Computed values

| compound | system | method | remark | Ta 4f7/2 BE (vs. EF, one-point calibration to experiment) [eV] |
|---|---|---|---|---|
| adsorbate-free cubic-phase TaN(100) with structural distortion | surface Ta atom (bonded to 5 N, and to Si of the adsorbate; 0.6 Å below the adsorbate-free surface's top heavy atom) beside reacted SiH2I2 (split into H2ISi (on Ta) and I (on Ta)), adsorbate coverage of 0.65 per nm² | r2SCAN ΔSCF on r2SCAN+rVV10 geometries | its lab check passed, but had no case like this; the thin slab distorts; the surface is metastable, as it has a lower form; the slab is probably too thin, so it may be 0.4 eV off; its calibration, in a metal, may not carry over; other products may be lower | 23.75 |